Calculated properties

| Compound | Space group | Method | Result |
|---|---|---|---|
| Mg2RuSc2 | No. 139 | r²SCAN | imaginary dielectric function ε_2 (interband only) at 3 eV 13; imaginary dielectric function ε_2 (interband only) at 5 eV 5.5 |
| Cu4Pd | No. 84 | r²SCAN | imaginary dielectric function ε_2 (interband only) at 3 eV 8.8; imaginary dielectric function ε_2 (interband only) at 5 eV 5.4 |
| ordered YIn0.5Ga4.5 | No. 123 | r²SCAN | imaginary dielectric function ε_2 (interband only) at 0.5 eV 179; imaginary dielectric function ε_2 (interband only) at 0.75 eV 106; imaginary dielectric function ε_2 (interband only) at 1 eV 81; imaginary dielectric function ε_2 (interband only) at 1.25 eV 69; imaginary dielectric function ε_2 (interband only) at 1.5 eV 55; imaginary dielectric function ε_2 (interband only) at 2 eV 29 |
| CaIn2Pd4Y | No. 187 | r²SCAN | imaginary dielectric function ε_2 (interband only) at 3 eV 7.6; imaginary dielectric function ε_2 (interband only) at 5 eV 5.3 |
| Cs3Ag2Br6 | I4/mmm | r2SCAN+rVV10 | imaginary dielectric function ε_2 (interband only) at 0.5 eV 0.32; imaginary dielectric function ε_2 (interband only) at 0.75 eV 0.41; imaginary dielectric function ε_2 (interband only) at 1 eV 0.63; imaginary dielectric function ε_2 (interband only) at 1.25 eV 1.3; imaginary dielectric function ε_2 (interband only) at 1.5 eV 0.65; imaginary dielectric function ε_2 (interband only) at 2 eV 0.90 |
| BaSrSb2As2 | Pm | r2SCAN+rVV10 | imaginary dielectric function ε_2 (interband only) at 3 eV 8.6; imaginary dielectric function ε_2 (interband only) at 5 eV 8.2 |
| Pt5Sn2 | No. 123 | r²SCAN | imaginary dielectric function ε_2 (interband only) at 3 eV 14; imaginary dielectric function ε_2 (interband only) at 5 eV 7.0 |
| Rh5Sb2Y | No. 71 | r²SCAN | imaginary dielectric function ε_2 (interband only) at 3 eV 11; imaginary dielectric function ε_2 (interband only) at 5 eV 7.4 |